Within HSE06 hybrid DFT, the (110) surface of V₄MoPt₅ (#123) (7.6-Å-thick slab) is found to have a work function φ of 4.83 eV.
The (0001) surface of americium trichloride (AmCl₃) (#176) (8.2-Å-thick slab) was studied in DFT (PBEsol) (remark: doubtful), where its work function φ equals 6.07 eV.
Within HSE06 hybrid DFT, the (0001) surface of NiSnSb (#166) (7.0-Å-thick slab) is found to have a work function φ of 4.41 eV.
The (112̄0) surface of ordered Ge₀.₅Si₂.₅C (#156) (6.7-Å-thick slab) was studied in DFT (PBEsol), where its work function φ equals 4.67 eV.
Within HISS, Br substituting for Te (site 4 of 4) in a sheet of ZrTiSe2Te2 (1 in 12) is found to have a work function φ of 4.89 eV.
Within HISS, the (110) surface of V4Cr5 (I4/mmm) (6.1 Å film) is found to have a work function φ of 4.95 eV.
Within DFT-LDA, the (010) surface of SrFeN₂ (#14) (15.3-Å-thick slab) is found to have a work function φ of 2.49 eV.
Within GAM, the (100) surface of Ta₄W (#87) (10.9-Å-thick slab) is found to have a work function φ of 3.99 eV.
The (100) surface of NbMoO₄ (#119) (6.0-Å-thick slab) was studied in DFT (PBEsol), where its work function φ equals 4.26 eV.
The (101) surface of WRh (#123) (6.7-Å-thick slab) was studied in DFT (PBEsol), where its work function φ equals 5.23 eV.
The (110) surface of MgAg₈Sn₂ (#12) (3.9-Å-thick slab) was studied in vdW-DF2, where its work function φ equals 4.38 eV.
The (100) surface of Ba₂SrGe₆ (#71) (7.0-Å-thick slab) was studied in r2SCAN meta-GGA, where its work function φ equals 3.23 eV.
The (001) surface of MgRhZn (#139) (13.6-Å-thick slab) was studied in DFT (PBEsol), where its work function φ equals 3.85 eV.
A nitrogen atom occupying a sulfur lattice site (site 2 of 3) in a sheet of HfPt₂S₃Se₃ (1 in every 9 substituted) was studied in DFT-LDA (remark: doubtful), where its work function φ equals 5.65 eV.
Within r2SCAN meta-GGA, a slab cut parallel to the (110) plane of Mn₂CoZn (ca. 8 Å thick, outermost zinc exchanged for magnesium) is found to have a work function φ of 3.58 eV.
Within LAK, the (101̄0) surface of alpha2-trititanium aluminide (19.7-Å-thick slab) is found to have a work function φ of 3.56 eV.